First-principles data

| compound | case | method | remark | migration barrier parallel to [100] [eV] | barrier height for diffusion in the [100] direction (lowest metastable state on the path taken as zero) [eV] | diffusion barrier Em perpendicular to [100] [eV] | transition-state energy above the lowest-lying metastable state on the migration path across [100] [eV] |
|---|---|---|---|---|---|---|---|
| the Si adatom on Si/Ti-terminated C49 TiSi2(001) | ideal cut | RPBE | the same calculation in r2SCAN missed its lab check on pure metals' adatoms; this ideal face wouldn't be stable in equilibrium | 0.48 | 0.02 | 1.54 | 1.09 |